CH$_{3}$C(CH$_{2}$)CH$_{3}$ adsorbed on RuAl(110) exposing both Al and Ru atoms by rev-vdW-DF2 → minimum bond length from adsorbed-species carbon to surface ruthenium 2.19 Å, minimum bond length from adsorbed-species carbon to surface aluminum 2.42 Å, carbon–hydrogen bond length in the adsorbate 1.15 Å, maximum C–C bond distance in the adsorbate 1.52 Å